DFT results

Q: What does SevenNet-0 (machine-learned potential) give for Ti₂ZrNbO₈ [I-4m2, No. 119]?
A: The bulk modulus is 172 GPa.